At the r2SCAN and r2SCAN+rVV10 level, BiScS₃ (P2₁/m) shows a static dielectric constant κ of 28.5.
According to DFT (r2SCAN), CaScO(BO₃) (Pnma) has a shortest B–O distance of 1.37 Å, a shortest Sc–O distance of 2.07 Å and a shortest Ca–O distance of 2.31 Å.
At the r2SCAN+rVV10 level, Zr(H₂PO₄)(PO₄)·2H₂O (P2₁) (remark: without LO-TO splitting) shows a highest-frequency Γ mode without LO–TO splitting of 3612 cm-1.
According to r2SCAN+rVV10, YIn₂AlS₆ (C2/c) (at 600 K) has a κL along a in a single 100 nm grain of 0.74 W/mK, a lattice thermal conductivity along the b axis within a single 100 nm grain of 0.66 W/mK and a grain-interior phonon thermal conductivity parallel to c at 100 nm grain size of 0.86 W/mK.
At the r2SCAN+U+rVV10 level, Ra₂MnCl₆ (P2₁/c) (at 300 K) shows a κ_lat (a axis) of 0.74 W/mK, a lattice contribution to the b-axis thermal conductivity of 0.71 W/mK and a κph ∥ c of 0.87 W/mK.
According to DFT (r2SCAN), RuO(SO₄) (C2/c) has a high-frequency edge of the phonon DOS of 1196 cm-1, a frequency of the highest longitudinal optical (LO) mode at the Γ point of 1193 cm-1, a phonon band centre of 501 cm-1, a Debye temperature from the first moment of the phonon density of states of 962 K, a width of the widest forbidden frequency range between phonon bands of 160 cm-1 and a zero-point energy of 93.2 meV per atom.
According to DFT (r2SCAN), ordered Hf₀.₈₇₅Zr₀.₁₂₅O₂ (P1̄) has a Hf phonon band center of 169 cm-1, a Zr phonon band center of 241 cm-1 and an O phonon band center of 465 cm-1.
At the r2SCAN+U and PBEsol+U level, Co₂Te₃O₈ (C2/c) shows an electronic dielectric constant of 4.69, an ionic permittivity of 11.1, an index of refraction of 2.17, an optical anisotropy Δn of 0.237, a R (below Eg) of 0.136 and an electronic polarisability of 25.2 Å³ per formula unit.